Computed values

* pristine Ru(0001), reaction [C6H6N]* + CoCp2 → C5H5* + [C6H6N]Co(C5H5)* (CoCp2 = bis(cyclopentadienyl)cobalt) at a full inhibitor layer of aniline (bound by aniline → C6H6N* + ½ H2; 1.9 per nm²), at a gas pressure of 10 Pa, in a 1.57 nm² simulation cell: transition-state theory on r2SCAN+rVV10 (remark: not checked against measurements; the product can fall back, so it assumes a further step that takes 1 s; with estimated vibrations) log10 of the net rate per site in s⁻¹ at 150 °C, ignoring competing reactions -2.3, log10 of the net rate per site in s⁻¹ at 250 °C, ignoring competing reactions -4.7, log10 of the net rate per site in s⁻¹ at 350 °C, ignoring competing reactions -6.3
* pristine Cu(110), reaction Ru(EtCp)2 → Ru(EtCp)* + EtCp* (Ru(EtCp)2 = bis(ethylcyclopentadienyl)ruthenium), at a gas pressure of 10 Pa, in a 1.08 nm² simulation cell: transition-state theory on optB88-vdW//r2SCAN+rVV10 (remark: r2SCAN+rVV10 missed its lab check on sticking probabilities; crowded by its periodic images; the saddle covers only part of the step; with estimated vibrations) log10 of the net rate per site in s⁻¹ at 150 °C, ignoring competing reactions -1.1, log10 of the net rate per site in s⁻¹ at 250 °C, ignoring competing reactions -1.0, log10 of the net rate per site in s⁻¹ at 350 °C, ignoring competing reactions -1.0, log10 of the net rate per site in s⁻¹ at 450 °C, ignoring competing reactions -1.4
* amorphous HfO<sub>2</sub> surface bearing 6.7 OH groups per nm², reaction O-H* + SiH3(nBu) → O-SiH2(nBu)* + H2 (SiH3(nBu) = butylsilane), at a gas pressure of 10 Pa, in a 1.19 nm² simulation cell: transition-state theory on rev-vdW-DF2//r2SCAN+rVV10 (remark: this method missed its lab check on sticking probabilities; a lower path may exist; one patch of a glass that a learned potential made) log10 of the net rate per site in s⁻¹ at 150 °C, ignoring competing reactions -8.0, log10 of the net rate per site in s⁻¹ at 250 °C, ignoring competing reactions -6.9, log10 of the net rate per site in s⁻¹ at 350 °C, ignoring competing reactions -6.2, log10 of the net rate per site in s⁻¹ at 450 °C, ignoring competing reactions -5.6
* TiN(100) (clean surface), reaction [C6H6N]* + AlHMe2 → Me* + [C6H6N]AlHMe* (AlHMe2 = hydridodimethylaluminium) at a full inhibitor layer of aniline (bound by aniline → C6H6N* + ½ H2; 4.5 per nm²), less one molecule per cell,, at a gas pressure of 10 Pa, in a 1.78 nm² simulation cell: transition-state theory on optB88-vdW//r2SCAN+rVV10 (remark: not checked against measurements; a lower path may exist; from a constrained structure, not a true saddle; in the adsorbed product the ligand only bridges to the surface; its electronic state is in doubt; the product can fall back, so it assumes a further step that takes 1 s; the top may be a constrained point on the way into the layer; the top of the way in, as none of the reaction's own was located; with estimated vibrations) log10 of the net rate per site in s⁻¹ at 150 °C, ignoring competing reactions -7.6, log10 of the net rate per site in s⁻¹ at 250 °C, ignoring competing reactions -6.2, log10 of the net rate per site in s⁻¹ at 350 °C, ignoring competing reactions -5.8
* amorphous SiO<sub>2</sub> surface bearing 4.1 OH groups per nm², reaction O-[C10H23Si]* + HfCl4 → O-HfCl3* + [C10H23Si]Cl at a full inhibitor layer of (dimethylamino)dimethyl(octyl)silane (bound by SiMe2(nOct)(NMe2) + H* → SiC10H23* + C2H7N; 2.8 per nm²), less one molecule per cell,, at a gas pressure of 10 Pa, in a 1.45 nm² simulation cell: transition-state theory on rev-vdW-DF2//r2SCAN+rVV10 (remark: not checked against measurements; an unconfirmed saddle; one patch of a glass that a learned potential made; the reference layer relaxed to a lower form; the separated products may be too high; the slab has a lower form; with estimated vibrations) log10 of the net rate per site in s⁻¹ at 150 °C, ignoring competing reactions -16.7, log10 of the net rate per site in s⁻¹ at 250 °C, ignoring competing reactions -13.6, log10 of the net rate per site in s⁻¹ at 350 °C, ignoring competing reactions -11.5
* bare W(110), reaction SiH3(NiPr2) → SiH2(NiPr2)* + H* (SiH3(NiPr2) = (diisopropylamino)silane) at a full inhibitor layer of butanethiol (bound by BuSH → C4H9S* + ½ H2; 6.1 per nm²), 1.48 nm² cell, gas at 10 Pa: transition-state theory on optB88-vdW//r2SCAN+rVV10 (remark: not checked against measurements; from a constrained structure, not a true saddle; the final products' energy is unknown; with estimated vibrations) log10 of the net rate per site in s⁻¹ at 150 °C, ignoring competing reactions -67.9, log10 of the net rate per site in s⁻¹ at 250 °C, ignoring competing reactions -55.3, log10 of the net rate per site in s⁻¹ at 350 °C, ignoring competing reactions -46.6